Q: What does MACE-MPA-0 (machine-learned potential) give for Co substituting for Ni in Pt2NiZn (P4/mmm) (1 in 8)?
A: The substitution energy is 0.29 eV.